DFT results

With MACE-MPA-0 (machine-learned potential), we obtain for Se substituting for As (site 2 of 2) in In5P2As3 [F222] (1 in 9) a substitution energy of -0.18 eV.
With HLE16, we obtain for a neutral vacancy on the cesium sublattice (V_{Cs}) (next to 2 Br and 4 Cl) in tetragonal ordered CsCl0.75Br0.25 [I4/mmm, tetragonal] (32-atom supercell) a total magnetization of the cell of 1.019 μ_B and a largest atomic spin magnetic moment of 0.183 μ_B.
With HSE, we obtain for monoclinic Rh2Pt4In7Sn intermetallic [Pm, monoclinic] an atomic volume of 20.8 Å³ per atom.
Calculations on a (100)-oriented tetragonal BaSr2CaSb2O surface [I4mm, tetragonal] (12.3-Å-thick slab) with mBEEF yield a calculated band gap Eg of 0.00 eV.